[r2SCAN+rVV10] (NO2)IrF6 in No. 65: hole effective mass along the c axis = 39 mₑ